PET-MAD-S 1.6 (machine-learned potential) predicts that K3SI [R3] has an average volume per atom of 43.1 Å³ per atom. MACE-MPA-0 (machine-learned potential) predicts that β-Si3N4 [P63/m] (started as P63/m) has a VRH shear modulus G of 127.0 GPa, a Young's modulus (Voigt–Reuss–Hill average) of 323.8 GPa, a C11 of 413.9 GPa, a C12 of 173.7 GPa, a C13 of 118.8 GPa and a C33 of 501.9 GPa. In experiments on it, the shear modulus is 123 GPa (β), the Young's modulus is 290 GPa (β (hexagonal)), the C11 is 438 GPa (β, ceramic, single-crystal constants from X-ray elastic constants via Kröner model, gas-pressure sintered, X-ray diffraction sin²ψ), the C12 is 195 GPa (β, single crystal), the C13 is 120 GPa (β, single crystal, single-crystal grains in sintered ceramic) and the C33 is 574 GPa (β, single crystal). PBE+D3(BJ) gives PtSnS4 [P-3m1, trigonal] a cell length a of 3.616 Å, a lattice constant c of 10.63 Å, a D_calc of 6.099 g/cc, an average nearest-neighbor distance of 2.486 Å, a shortest Sn–neighbor distance in the first coordination shell of 2.567 Å and a distance from tin to the furthest atom in its first coordination sphere of 2.567 Å. GGA-PBEsol gives YAlN2 [P3m1] (-1.6% biaxial strain in the (0001) plane) a cell length a of 3.392 Å, a lattice constant c of 11.07 Å, a D_calc of 4.333 g/cc, an average nearest-neighbor distance of 1.997 Å, a shortest Al–neighbor distance in the first coordination shell of 1.872 Å and a distance from aluminum to the furthest atom in its first coordination sphere of 2.025 Å. GGA-PBEsol gives AlInPAs [P3m1, trigonal] (ε_biax = +0.5% in the (0001) plane) a calculated band gap of 1.14 eV. MACE-MPA-0 (machine-learned potential) predicts that TiTaCSi [R3m] (remark: without LO-TO splitting) has a maximum zone-center phonon frequency (no LO-TO splitting) of 547 cm⁻¹. r²SCAN predicts that InBNP [P3m1, trigonal] has a calculated band gap of 0.00 eV. LDA+SOC predicts that α-WSi2 (+2.4% axial strain along [110] at fixed cross-section) has a N(E) within ~0.2 eV of E_F of 0.089 states/eV per atom. GGA-PBEsol gives Ba2SiVS6 [P-3m1, trigonal] a N(E) within ~0.2 eV of E_F of 0.375 states/eV per atom. GGA-PBE gives Nb2Ta2Zr3N7 [R3m, rhombohedral] a ΔH_f of -1.29 eV/atom. GGA-PBE gives VTiO4 [Cmmm, orthorhombic] (uniaxial [001] strain of -3%) a magnetic moment of 0.17 μ_B/atom. GGA-PBEsol predicts that Ba3ZrTi2O9 [P4mm] has a calculated smallest valence-to-conduction band gap at the same k-point of 2.053 eV. r²SCAN predicts that AlZnScO4 [R3m, rhombohedral] has a calculated smallest valence-to-conduction band gap at the same k-point of 3.927 eV. PET-OMat-S+D3(BJ) (machine-learned potential) predicts that BiScSe2Te [R3m, rhombohedral] has a VRH shear modulus G of 22.97 GPa, a Young's modulus (Voigt–Reuss–Hill average) of 58.38 GPa, a C11 of 79.28 GPa, a C12 of 22.37 GPa, a C13 of 26.62 GPa and a C33 of 72.11 GPa. MACE-MPA-0+D3(BJ) (machine-learned potential) predicts that In6P4SbAs [Cm, monoclinic] has an average volume per atom of 27.5 Å³ per atom. rev-vdW-DF2 gives α-SnS [Pnma] (-3% biaxial strain in the (100) plane) an E_strain of 13.64 meV/atom and a mean in-plane stress (negative in compression) of -3.084 GPa. HSEsol predicts that Hf2TiO6 [C222, orthorhombic] ([100], [010] shear strain component = +3.6%) has a calculated band gap of 5.98 eV. GGA-PBE predicts that K2BiSbO6 [R3] (-1.5% biaxial strain in the (10-10) plane) has a lattice constant c of 18.28 Å, a D_calc of 5.023 g/cc, an average nearest-neighbor distance of 2.161 Å, a shortest Bi–neighbor distance in the first coordination shell of 2.135 Å, a distance from bismuth to the furthest atom in its first coordination sphere of 2.171 Å and a strain along the (10-10) plane normal of 1.027 %. GGA-PBE predicts that Pt3Cu2 [P-3m1, trigonal] has a D_calc of 15.43 g/cc, an average nearest-neighbor distance of 2.522 Å, a cell length a of 4.157 Å, a lattice constant c of 5.122 Å and an average first-shell bond length around the Pt site of 2.717 Å. GGA-PBE gives ZnMg5O6 [C2/m, monoclinic] (ε_biax = -2% in the (001) plane) a cell length a of 12.87 Å, a cell parameter along the b axis of 2.957 Å, a lattice constant c of 6.082 Å, a D_calc of 4.168 g/cc, an average nearest-neighbor distance of 2.086 Å and a shortest Zn–neighbor distance in the first coordination shell of 2.112 Å. GGA-PBE predicts that Ta2O5 [Cmmm, orthorhombic] (uniaxial [100] strain of +3%) has a cell length a of 3.987 Å, a cell parameter along the b axis of 12.95 Å, a lattice constant c of 3.886 Å, a D_calc of 7.312 g/cc, an average nearest-neighbor distance of 1.961 Å and a shortest O–neighbor distance in the first coordination shell of 1.916 Å. Experimentally, unstrained Ta2O5 (phase not stated) has a density of 8.2 g/cm³ (given as specific gravity). PBE+D3(BJ) gives rhombohedral SbI3 [R-3, rhombohedral] (pressure: 2 GPa) a cell length a of 7.160 Å, a lattice constant c of 19.59 Å, a D_calc of 5.755 g/cc, an average nearest-neighbor distance of 2.992 Å, a shortest I–neighbor distance in the first coordination shell of 2.992 Å and a distance from iodine to the furthest atom in its first coordination sphere of 3.010 Å. In the lab, SbI3 (BiI3 type, R-3) at ambient pressure shows a = 7.48 Å. In the lab, SbI3 (hexagonal, R-3) at ambient pressure shows a density of 4.85 g/cm³ (297 K). PBE0 gives antiperovskite Ca3SnO [Pm-3m] a calculated smallest valence-to-conduction band gap at the same k-point of 0.785 eV. RPBE gives an isolated sheet of GeBi2Se2Te2 (remark: doubtful) an ionization energy of 4.74 eV.